Simulation summary

orthorhombic FeO$_{2}$Rb / r2SCAN+U / c-axis hole mass m$_{h}$,c 12 m_e / effective mass of holes in the a direction 16 m_e
rhombohedral Mn$_{3}$O$_{24}$P$_{6}$W (R3) / r2SCAN+U / basal-plane hole effective mass 25 m_e / c-axis hole mass m$_{h}$,c 9.9 m_e